With r²SCAN + SOC + Boltzmann transport with a constant mean free path, we obtain for hexagonal LaCuPb (#194) (r2SCAN structure) (remark: the same calculation in r2SCAN missed its lab check; the mean Hall coefficient's sign depends on the scattering that is assumed; so anisotropic that a polycrystal's value can lie far from the mean) a weak-field ordinary Hall coefficient at 295 K with the magnetic field along the a axis of -17.5 ×10⁻¹⁰ m³/C, an ordinary weak-field Hall coefficient at 295 K with the field along the c axis (negative for electron-like carriers) of -7.16 ×10⁻¹⁰ m³/C and a directional mean of the ordinary Hall coefficient for ωcτ ≪ 1 at 295 K (RH < 0 for electrons) of -14.1 ×10⁻¹⁰ m³/C.
Calculations on the Sn_Hf-O_i associate in baddeleyite-type HfO2 (charge 0, on the O site with 3 Hf at 2.04 to 2.14 Å, atom: O with 1 O at 1.49 Å and 3 Hf at 2.17 to 2.88 Å, part of the defect) with r2SCAN meta-GGA yield a ground-state Bader charge of O of -0.71 e.
With HSE06 on r²SCAN geometries, we obtain for an In atom (neighbours O at 2.09, 2.14, 2.14, 2.14 and 2.25 Å; nearest metal In at 2.92 Å; 4.5 Å from the defect) at an O vacancy (charge +1; the missing O was bonded to 3 In; nearest metals In at 1.9 Å, In at 2.1 Å, In at 2.7 Å, Zn at 3.0 Å and Zn at 3.3 Å) in amorphous In-Zn-O with In:Zn = 1:1 (remark: not checked against measurements; a learned potential made the glass; this method's Ga and In couplings were 30 to 70% too small in two measured radicals; the isotropic part lacks core polarization; this form is never the stable one in HSE06) an isotropic hyperfine parameter a for In-115 of -18.2 MHz, an A_min(¹¹⁵In) (hyperfine principal value of smallest magnitude) of -17.0 MHz, a ¹¹⁵In HFCC (intermediate-magnitude principal component) of -18.7 MHz and a ¹¹⁵In HFCC (largest-magnitude principal component) of -18.8 MHz.
Calculations on the reaction O-H* + MoCl5 → O-MoCl4* + HCl at a full inhibitor layer of bis(dimethylamino)dimethylsilane (bound by SiMe2(NMe2)2 + H* → SiC4H12N* + C2H7N; 2.1 per nm²) on amorphous SiO2 with 4.1 OH per nm² (1.45 nm² cell, gas at 10 Pa) with transition-state theory on rev-vdW-DF2//r²SCAN+rVV10 (remark: not checked against measurements; one patch of a glass that a learned potential made; the slab has a lower form; with estimated vibrations) yield a log10(r_net / s⁻¹) per site at 250 °C, competing reactions neglected of -5.0, a log10(r_net / s⁻¹) per site at 400 °C, competing reactions neglected of -4.2 and a log10(r_net / s⁻¹) per site at 550 °C, competing reactions neglected of -3.6.
With r²SCAN+rVV10, we obtain for the reaction Al* + 3 F* + 2 Ga(NMe2)3(g) → Al vacancy + AlF(NMe2)2(g) + 2 GaF(NMe2)2(g) at a top Al atom (originally bonded to 4 F and 2 O) on amorphous AlOF (in a rebuilt form of the surface, 1.39 nm² cell) (remark: this method missed its lab check on which materials etch; one site of one small amorphous model) a ΔE_overall per atom removed of 6.13 eV.
Calculations on the gas-phase dissociative ionization e⁻ + Mo(O)EtCl → Mo(O)Et + Cl⁺ + 2 e⁻ with B2GP-PLYP-D3(BJ)//ωB97X-D3(BJ) (remark: not checked against measurements; a ground state's spin is unsure) yield a thermochemical onset at 0 K of 17.66 eV.
Calculations on the S_O-H_i associate in monoclinic Ga2O3 (charge +1, at a 3-fold site of O, C1 symmetry, local vibrational mode: the highest of 2, mainly a stretch of O-H) with HSE06 at r²SCAN's lattice (remark: the structure may be metastable in r2SCAN; rough, as the stretch pulls hard on its neighbours) yield a ν_harm of 3570 cm-1.
With CCSD(T)//ωB97X-D3(BJ), we obtain for gaseous CrOBr (name: bromooxochromium) (remark: not checked against measurements) a vertical ionization energy of 9.28 eV, a VEA of 1.66 eV and an adiabatic electron affinity EA_ad of 1.90 eV.
Calculations on Pd(111) with one Pd atom 2.3 Å below the surface replaced by Pt with rev-vdW-DF2 yield a Δz of Pt from the topmost clean-surface atoms (positive outward) of -2.26 Å, a distance of Pt from the ideal lattice position of 0.01 Å, a distance from the platinum atom to its nearest palladium neighbor of 2.75 Å, a Bader charge on Pt of -0.13 e and a maximum host-atom displacement of 0.02 Å.
Calculations on the gas-phase reaction SiCl3(CH2CH2CH3) + Si(NH2)3 → SiCl2(CH2CH2CH3) + SiCl(NH2)3 (second reactant: a molecular model of a K centre, which is a threefold Si with an unpaired electron; surface modeled: silicon nitride) with PW6B95-D3(BJ)//ωB97X-D3(BJ) (remark: not checked against measurements) yield an activation enthalpy ΔH‡ at 298 K for the doublet pathway from isolated reactants of 22.4 kJ/mol.
Calculations on an O atom (bonded to 4 In; to 3 In without the defect; 3.66 Å from the defect) at an O vacancy holding one H (charge -1; as H on metal; the missing O was bonded to 3 In; nearest metals In at 2.1 Å, In at 2.4 Å, In at 2.5 Å, In at 3.2 Å and In at 3.6 Å) in amorphous-phase In2O3 with HSE06 on r²SCAN geometries (remark: such values missed their lab check; a learned potential made the glass; it may ionize in a larger cell; metals trap two of the electrons, and in HSE06 such forms are almost never as stable as charge +1; includes a lasting rearrangement of the glass) yield a ¹⁷O quadrupolar coupling constant C_Q of 2.27 MHz.
With r²SCAN-D4//ωB97X-D3(BJ), we obtain for the gas-phase dissociative electron attachment e⁻ + W(NtBu) → W⁻ + NtBu (remark: not checked against measurements) a thermochemical onset at 0 K of 4.19 eV.